With HSE06 ΔSCF on r2SCAN+rVV10 geometries, we obtain for a surface Hf atom (bonded to 3 O, 3 F and H, and to C and Zn of the adsorbate; 2.6 Å below the adsorbate-free surface's top heavy atom) beside intact adsorbed ZnEt2 on amorphous HfO2 with 6.7 F atoms/nm² (at a coverage of 0.84/nm²) (remark: its lab check passed, but had no case like this; one small patch, and a learned potential made the glass; the surface is metastable, as it has a lower form; its calibration, in a metal, may not carry over; a bond of the surface opens; less sure for a transition metal in a compound) a core-level Hf 4f7/2 binding energy (from the vacuum level of the adsorbate-free surface, calibrated to one measured line) of 22.49 eV.